Calculated properties

At the DD-r2SCANH with spin-orbit coupling level, orthorhombic BiZn₂O₆P [Pnma, #62] shows an E_g^dir − E_g (DD-r2SCANH) of 0.11 eV.

According to DD-r2SCANH with spin-orbit coupling, monoclinic GaSc₂K₃O₆ [C2/m, #12] has an E_g^dir − E_g (DD-r2SCANH) of 0.00 eV.

At the DD-r2SCANH with spin-orbit coupling level, CsSb4O6Cl [P6/mmm] shows an E_g^dir − E_g (DD-r2SCANH) of 0.10 eV.

At the DD-r2SCANH with spin-orbit coupling level, trigonal SnPbLi₄S₄ [P3m1, #156] shows an E_g^dir − E_g (DD-r2SCANH) of 0.00 eV.

According to DD-r2SCANH with spin-orbit coupling, orthorhombic ScCuRaSe₃ [Cmcm, #63] has an E_g^dir − E_g (DD-r2SCANH) of 0.25 eV.

At the DD-r2SCANH with spin-orbit coupling level, triclinic AgKC₂O₅ [P1, #1] shows an E_g^dir − E_g (DD-r2SCANH) of 0.00 eV.

At the DD-r2SCANH with spin-orbit coupling level, cubic BiNa₃O₃ [I4̄3m, #217] shows an E_g^dir − E_g (DD-r2SCANH) of 0.06 eV.

At the DD-r2SCANH with spin-orbit coupling level, tetragonal CuBaSeF [P4/nmm, #129] shows an E_g^dir − E_g (DD-r2SCANH) of 0.00 eV.

At the DD-r2SCANH with spin-orbit coupling level, Tl3SbS3 [R3m] shows an E_g^dir − E_g (DD-r2SCANH) of 0.18 eV.

According to DD-r2SCANH with spin-orbit coupling, hexagonal VBaLiO₄ [P6₃, #173] has an E_g^dir − E_g (DD-r2SCANH) of 0.04 eV.

According to DD-r2SCANH with spin-orbit coupling, cubic LaAlO3 [Pm-3m] has an E_g^dir − E_g (DD-r2SCANH) of 0.12 eV.

According to DD-r2SCANH with spin-orbit coupling, orthorhombic Ba₂Tl₂O₅ [Pnma, #62] has an E_g^dir − E_g (DD-r2SCANH) of 0.00 eV.

At the DD-r2SCANH with spin-orbit coupling level, La3CuSiS7 [P63] shows an E_g^dir − E_g (DD-r2SCANH) of 0.14 eV.

At the DD-r2SCANH with spin-orbit coupling level, hexagonal Cu₂Na₂SeS [P6̄m2, #187] shows an E_g^dir − E_g (DD-r2SCANH) of 0.00 eV.

At the DD-r2SCANH with spin-orbit coupling level, hexagonal IrTeBr [P6₃mc, #186] shows an E_g^dir − E_g (DD-r2SCANH) of 0.13 eV.

At the DD-r2SCANH with spin-orbit coupling level, cubic MgLuRbF₆ [F4̄3m, #216] shows an E_g^dir − E_g (DD-r2SCANH) of 0.00 eV.

At the DD-r2SCANH with spin-orbit coupling level, CuZn2AlSe4 [I-42m] shows an E_g^dir − E_g (DD-r2SCANH) of 0.00 eV.

According to DD-r2SCANH with spin-orbit coupling, tetragonal germanium disulfide (GeS₂) [P4₂/nmc, #137] has an E_g^dir − E_g (DD-r2SCANH) of 0.22 eV.

At the DD-r2SCANH with spin-orbit coupling level, monoclinic BaSeS [Cc, #9] shows an E_g^dir − E_g (DD-r2SCANH) of 0.04 eV.

According to DD-r2SCANH with spin-orbit coupling, trigonal ThLaO₂N [P3m1, #156] has an E_g^dir − E_g (DD-r2SCANH) of 0.05 eV.

At the DD-r2SCANH with spin-orbit coupling level, monoclinic YAsOSe₂ [P2/c, #13] shows an E_g^dir − E_g (DD-r2SCANH) of 0.00 eV.

At the DD-r2SCANH with spin-orbit coupling level, orthorhombic NbO₂I [Pnma, #62] shows an E_g^dir − E_g (DD-r2SCANH) of 0.18 eV.

At the DD-r2SCANH with spin-orbit coupling level, tetragonal ReMg₄N₅ [I4, #79] shows an E_g^dir − E_g (DD-r2SCANH) of 0.07 eV.

According to DD-r2SCANH with spin-orbit coupling, cubic sodium bromate (NaBrO₃) [P2₁3, #198] has an E_g^dir − E_g (DD-r2SCANH) of 0.00 eV.